Calculations on diffusion of zinc atoms through the body-centred cubic molybdenum lattice with DFT-r2SCAN (remark: this method missed its lab check) yield an overall diffusion activation energy (migration plus any defect formation) of 4.35 eV. Calculations on Ti diffusion along the coincidence interface of Cu(111) with bcc Ta(110) (matched at 14:10 surface cells, rotated by 10.2°, Ta strained by 3.1% and -2.7%) with DFT-r2SCAN (remark: this method missed its lab check; an idealized interface) yield a Q along [-101] (formation + migration) of 1.61 eV, a Q along [1-21] (formation + migration) of 1.61 eV, an activation energy difference relative to bulk diffusion, along the easiest direction of -0.26 eV and a minimum Qgb plus segregation energy, relative to lattice diffusion of -0.59 eV.